DFT results

formula	space group	method	mean atomic volume [Å^3/atom]
Ca₉As₂Se₆	P3̄1m, trigonal	r2SCAN meta-GGA	28.3
Cu₂SiO₃	P3̄, trigonal	r2SCAN meta-GGA	20.0
LaRhPdSi₂	I4̄m2, tetragonal	r2SCAN meta-GGA	17.8
Ca₈Sn₂Te₉	R3̄m, rhombohedral	r2SCANh	33.6
Ba₃Au₂Se₂	P3̄m1, trigonal	r2SCAN meta-GGA	34.7
MgTaNbO₆	Cm, monoclinic	r2SCAN0	11.2
Hf₂TiMo₃C₆	P6₃/mcm, hexagonal	r2SCAN meta-GGA	10.8
ScTaO₄	I4̄m2, tetragonal	r2SCAN meta-GGA	13.2